formula, symmetry, case, method, result
Sn2LaKO6, No. 123, +2.4% uniaxial strain along [100], SCAN, mean atomic volume 13.5 Å^3/atom
GaY4Mg3, No. 123, +1.5% biaxial strain in the (001) plane, PBEsol, mean atomic volume 25.5 Å^3/atom
MnBa2B2O6, No. 12, spins alternating (010) planes, MS1, magnetic moment per atom 0.00 μB/atom
Si2GeSn, Pmm2, -, LDA, mean atomic volume 23.7 Å^3/atom